First-principles data

Within HLE16, a sheet of Pd2GeO6 [C2/m] (1 layer) (remark: doubtful) is found to have a reciprocal of the direction-averaged inverse hole effective mass of 4.903 m_0.
Within DFT-PBEsol, the neutral Ag vacancy (site 2 of 2) in Ag$_4$LaMg$_5$ [P4/mmm, tetragonal] (pure-element reservoirs, 40-atom supercell) is found to have an E$_{form}$ of 0.88 eV.
A neutral Se-on-S antisite (next to 4 Cd) in Cd4HgS2Se3 [P1] (30-atom cell) was studied in DFT-HSE06, where its theoretical widest band gap in the vicinity of the Fermi level equals 1.279 eV and its theoretical E$_{gap}$ (HOMO-LUMO) equals 1.279 eV.
Within SevenNet-0 (machine-learned potential), AuPd$_4$W [Pmmm, orthorhombic] is found to have a volume per atom of 15.8 Å³ per atom.
A (111) slab of AuCu3-type Pb$_3$U [Pm-3m, cubic] (10.9 Å thin film) was studied in PBEsol+SOC (remark: not the ground state; doubtful), where its total magnetic moment per atom equals 0.53 Bohr magnetons per atom.
Within PET-OMAD-S (machine-learned potential), TlTaSe3 [Pnma] is found to have a volume per atom of 25.0 Å³ per atom.
Within DFT-PBEsol, the neutral Mo vacancy (site 2 of 4) in Mo$_3$Nb$_2$ [P4/mmm, tetragonal] (40-atom supercell, Mo-rich conditions) is found to have an E$_{form}$ of 3.09 eV.
Within PBEsol+D3(BJ), a (100) slab of calcium dioxide (CaO$_2$) [Pna2$_1$, orthorhombic] (7.0 Å thin film) is found to have a theoretical band gap E$_g$ of 2.81 eV.